Zr4W in I4/m, on the lattice of Ta4W | HSE06 | computed energy band gap 0.0 eV